{"compound": "molybdenum diffusing through bulk rhodium", "method": "DFT-r2SCAN", "remark": "this method missed its lab check", "ΔE_sub of Mo relative to the most stable Mo state there [eV]": 0.00, "relative energy of the substitutional Mo–vacancy pair on Rh sites, referenced to the most stable Mo state there [eV]": 1.73}